Calculated properties

According to DFT (r2SCAN), a vacancy on the aluminum sublattice in monoclinic intermetallic CuAl (space group C2/m, monoclinic) (beta = 125°) (remark: not checked against measurements; its lowest form is Cu vacancy plus Cu on Al's site) has a ΔVm (b axis) of 3.2 Å³, an attempt frequency for hops along the b axis (Vineyard theory) of 5.0 THz and an absolute value of the imaginary vibrational frequency of the transition state for the hop along b of 3.1 THz. According to DFT (r2SCAN), Hf–Si vacancy pair in orthorhombic HfSi₂ (hafnium silicide) (space group Cmcm, orthorhombic) (remark: not checked against measurements; a lower path may exist) has a migration volume ΔVm (∥ a) of 1.9 Å³, an effective attempt frequency ν* from the Vineyard formula, a direction of 35 THz and a modulus of the transition state's imaginary vibrational frequency for the jump along the a axis of 2.4 THz. According to DFT (r2SCAN), the silicon self-interstitial in orthorhombic ZrSi (zirconium silicide) (space group Cmcm, orthorhombic) (remark: not checked against measurements; a lower path may exist) has a ΔVm (b axis) of 5.8 Å³, an attempt frequency for hops along the b axis (Vineyard theory) of 64 THz and an absolute value of the imaginary vibrational frequency of the transition state for the hop along b of 1.8 THz. At the DFT (r2SCAN) level, Ni–Si vacancy pair in orthorhombic Ni₂Si (nickel silicide) (space group Pnma, orthorhombic) (remark: not checked against measurements; a lower path may exist) shows a ΔVm (b axis) of 1.0 Å³, an attempt frequency for hops along the b axis (Vineyard theory) of 5.3 THz and an absolute value of the imaginary vibrational frequency of the transition state for the hop along b of 1.9 THz. According to DFT (r2SCAN), the copper self-interstitial in orthorhombic intermetallic Cu₃Al (space group Pmmn, orthorhombic) (cell chosen so that a < b) (remark: not checked against measurements) has a ΔVm (b axis) of 0.1 Å³, an attempt frequency for hops along the b axis (Vineyard theory) of 3.0 THz and an absolute value of the imaginary vibrational frequency of the transition state for the hop along b of 0.7 THz. According to DFT (r2SCAN), Ni–Al vacancy pair in orthorhombic intermetallic Ni₅Al₃ (space group Cmmm, orthorhombic) (cell chosen so that a < b) (remark: not checked against measurements; a lower path may exist) has a migration volume ΔVm (∥ a) of 3.0 Å³, an effective attempt frequency ν* from the Vineyard formula, a direction of 2.7 THz and a modulus of the transition state's imaginary vibrational frequency for the jump along the a axis of 3.2 THz. According to DFT (r2SCAN), the yttrium self-interstitial in cubic intermetallic Al₂Y (space group Fd-3m, cubic) (remark: not checked against measurements; its lowest form is Y on Al's site plus Al interstitial; a lower path may exist) has a migration activation volume of -9.8 Å³, an effective attempt frequency ν* from the Vineyard formula of 23 THz and an absolute value of the saddle-point imaginary phonon frequency of 1.3 THz. According to DFT (r2SCAN), Ni-Si divacancy in NiSi (space group Pnma) (remark: not checked against measurements) has a ΔVm (b axis) of -2.9 Å³, an attempt frequency for hops along the b axis (Vineyard theory) of 230 THz and an absolute value of the imaginary vibrational frequency of the transition state for the hop along b of 2.7 THz. According to DFT (r2SCAN), Zr-Si divacancy in ZrSi2 (space group Cmcm) (remark: not checked against measurements; a lower path may exist) has a saddle-point volume minus initial-state volume for a jump along c of 0.4 Å³, a ν* (Vineyard), ∥ c of 81 THz and an unstable-mode frequency (magnitude) at the saddle point for diffusion along [001] of 3.3 THz. At the DFT (r2SCAN) level, substitutional Mo on the Al sublattice paired with a single Al vacancy in monoclinic intermetallic Al₈Mo₃ (space group C2/m, monoclinic) (beta = 101°) (remark: not checked against measurements; a lower path may exist; uses lower magnetic states in which it wasn't relaxed) shows a ΔVm (b axis) of 1.1 Å³, an attempt frequency for hops along the b axis (Vineyard theory) of 18 THz and an absolute value of the imaginary vibrational frequency of the transition state for the hop along b of 2.7 THz. According to DFT (r2SCAN), substitutional Si on the Ti sublattice paired with a single Ti vacancy in orthorhombic TiSi (titanium silicide) (space group Pnma, orthorhombic) (remark: not checked against measurements; its lowest form is 2 × Ti vacancy plus Si interstitial; a lower path may exist; uses lower magnetic states in which it wasn't relaxed) has a saddle-point volume minus initial-state volume for a jump along c of 7.1 Å³, a ν* (Vineyard), ∥ c of 7.2 THz and an unstable-mode frequency (magnitude) at the saddle point for diffusion along [001] of 1.8 THz. According to DFT (r2SCAN), Li-Al divacancy in LiAl (space group Fd-3m) (remark: not checked against measurements; its lowest form is 2 × Li vacancy plus Li on Al's site; a lower path may exist) has a migration activation volume of 3.4 Å³, an effective attempt frequency ν* from the Vineyard formula of 19 THz and an absolute value of the saddle-point imaginary phonon frequency of 3.7 THz.